PET-OMat-S (machine-learned potential) run on CN4Ta3W2 (space group P3m1, #156), at the lattice parameters of Ta3Zr2CN4 finished: bulk modulus = 259 GPa
MACE-MPA-0 (machine-learned potential) run on SrB2PbSe6 (space group R-3) finished: elastic constant C44 = 6.35 GPa, Poisson's ratio (Hill average) = 0.406, longitudinal speed of sound in a polycrystal = 2.802 km/s, transverse speed of sound in a polycrystal = 1.114 km/s, elastic Debye temperature = 123.0 K
GGA-PBEsol run on Nb4Al3 (space group I4/mmm), +1.5% biaxial strain in the (001) plane finished: volume = 17 Å³ per atom
revTPSS run on Ir2Si2Y (space group P4/nmm, #129), uniaxial strain ∥ [001]: +1.2% finished: density of states within about 0.2 eV of the Fermi level = 0.519 states/eV per atom
HSE run on Al2As3In4Sb3 (space group P-4m2, #115), (001) biaxial strain, ε = +1.2% finished: calculated band gap = 0.4 eV
r²SCAN run on ordered CdS0.25Se0.75 (space group Pmm2, #25), at the lattice parameters of Hg4SSe3 finished: hole mass (harmonic mean over directions) = 0.273 m_e
r²SCAN run on cubic trivanadium silicide, uniaxial strain ∥ [110]: +0.5% finished: density of states within about 0.2 eV of the Fermi level = 1.426 states/eV per atom, energy relative to the unstrained cell = -0.117 meV/atom, uniaxial stress, positive in tension = 0.550 GPa
GFN1-xTB (tight binding) run on ordered PtSe0.125S0.875 (space group P1, #1), uniaxial strain ∥ [010]: -1.6% finished: energy relative to the unstrained cell = 0.576 meV/atom, uniaxial stress, positive in tension = -0.606 GPa
PET-OMat-S (machine-learned potential) run on CoCu3Ni (space group Imm2, #44) finished: bulk modulus = 165 GPa
PET-OMAD-S (machine-learned potential) run on Sn3Pb2Si3 (space group P3m1), at 2 GPa finished: volume = 29 Å³ per atom
RPA@r2SCAN run on PdTa5 (space group P4/mmm, #123) finished: energy of formation = -0.1 eV per atom
PBEsol+SOC run on H6Li3Re (space group Fm-3m, #225) finished: density of states within about 0.2 eV of the Fermi level = 0.299 states/eV per atom, largest spin moment on one atom = 1.678 μB, largest orbital moment on one atom, in size = 0.289 μB
HSE run on Ac2HfN2S2 (space group I4/mmm, #139), uniaxial strain ∥ [001]: +3% finished: calculated smallest direct gap = 2.025 eV, hole mass (harmonic mean over directions) = 0.377 m_e, energy relative to the unstrained cell = 7.052 meV/atom, uniaxial stress, positive in tension = 3.533 GPa
AM05 run on Br5ClCrCs2 (space group I4mm, #107), (001) biaxial strain, ε = +2.4% finished: density of states within about 0.2 eV of the Fermi level = 1.117 states/eV per atom, spin polarisation near the Fermi level = 71.80 %, largest spin moment on one atom = 2.404 μB
HSE run on NaPuCO5 (space group P63/mmc), +3.6% biaxial strain in the (11-20) plane, other dimensions held finished: largest spin moment on one atom = 2.431 μB
r²SCAN run on C14H4Te12 (space group P-1, #2), at the lattice parameters of C14H4Se12 finished: calculated band gap = 0.0 eV